{"formula": "InGaZnO4 in the amorphous state", "case": "O atom (bonded to 1 In, 1 Ga and 2 Zn at 1.92 to 2.18 Å), defect-free quenched configuration #4", "xc": "LAK on r²SCAN geometries", "remark": "such values missed their lab check; a learned potential made the glass; the sign means little, as η is near 1", "quadrupole coupling C_Q of ¹⁷O [MHz]": -1.40}
{"formula": "amorphous ternary oxide containing indium and gallium in a mole ratio of 1 to 1", "case": "O atom (bonded to 1 In and 2 Ga; 3.83 Å from the defect) at interstitial H (charge +1; as a hydroxyl; nearest metals In at 2.7 Å, In at 2.7 Å, Ga at 2.8 Å, In at 2.8 Å and In at 2.9 Å)", "xc": "r2SCAN meta-GGA", "remark": "such values missed their lab check; a learned potential made the glass; includes a lasting rearrangement of the glass", "quadrupole coupling C_Q of ¹⁷O [MHz]": 5.00, "field-gradient asymmetry η": 0.42}